DFT results

When a gain peak (mostly the antisymmetric N-C stretch of CH3 bonded to N) in the infrared difference spectrum (after less before, reacting groups only, field normal to the surface, 20 cm-1 line width) of the step SiMe3(NMe2) → SiMe3* + NMe2* on bare Si(100), with buckled dimers (p(2×2)) (1.2 nm² cell) is calculated with r²SCAN+rVV10 (remark: not checked against measurements; this method's intensities are noisy on Si and Ge, and weak ones by twofold or more; the product may have lower forms), the infrared intensity gained (per cell, as that of one line of the same height) is 1.2 km/mol.
When a gain peak (mostly the O-H stretch of OH bonded to Si) in the infrared difference spectrum (after less before, reacting groups only, field normal to the surface, 20 cm-1 line width) of the step O-SiH2I* + H2O → O-SiH2(OH)* + HI (earlier: SiH2I2 binds at O-H and loses I as HI) on α-cristobalite SiO$_2$(101) surface with 4.9 single silanol groups per nm² (1.6 nm² cell) is calculated with r²SCAN+rVV10 (remark: not checked against measurements; the product may have lower forms), the infrared intensity gained (per cell, as that of one line of the same height) is 7.0 km/mol.
When a gain peak (mostly the antisymmetric deformation of CH3 bonded to N) in the infrared difference spectrum (after less before, reacting groups only, field normal to the surface, 20 cm-1 line width) of the step N-H* + SiMe2(NMe2)2 → N-SiMe2(NMe2)* + HNMe2 on (0001) surface of β-Si$_3$N$_4$ bearing 6.0 NH$_2$ and 6.0 NH per square nanometer (1.5 nm² cell) is calculated with r²SCAN+rVV10 (remark: not checked against measurements; the product may have lower forms), the infrared intensity gained (per cell, as that of one line of the same height) is 14 km/mol.